| crystal | space group | system | functional | remark | result |
|---|---|---|---|---|---|
| Cs<sub>2</sub>SiH<sub>2</sub>F<sub>4</sub> (010) | C2/m | film thickness 5.9 Å | GGA-PBEsol | - | surface energy 0.32 J/m² |
| HfSnO4 | Cmmm | - | HSE | - | bulk modulus 218 GPa |
| Y<sub>3</sub>Sc<sub>5</sub>N<sub>8</sub> | Cm | substitutional S impurity at the N site (site 4 of 8), 1 of 16 replaced | HSE | - | theoretical widest gap near the Fermi level 0.882 eV; theoretical gap between filled and empty levels 0.000 eV |
| WTi<sub>2</sub>SiC<sub>4</sub> | P3m1 | substitutional Mo impurity at the W site, 1 of 4 replaced | HSE | - | substitution energy -0.07 eV |
| Fe<sub>3</sub>Al<sub>2</sub> (100) | Fdd2 | film thickness 6.4 Å | HISS | doubtful: the cells may differ in a second way, such as a distortion that only some of them made, so their differences needn't come from the stated change | density of states within about 0.2 eV of the Fermi level 0.186 states/eV per atom; spin polarisation near the Fermi level 24.48 %; largest spin moment on one atom 3.182 μB |
| In4Al2NP5 | Pm | Ge substituting for Al (site 2 of 2), 1 in 4 | HSE | - | substitution energy 1.90 eV |
| NaRhS2 | P-3m1 | (11-20) surface, 9.0 Å film | HSE12s | - | theoretical band gap 1.22 eV |
| Y<sub>2</sub>AgSe | Cmcm | - | DFT-LDA | - | density of states within about 0.2 eV of the Fermi level 0.566 states/eV per atom |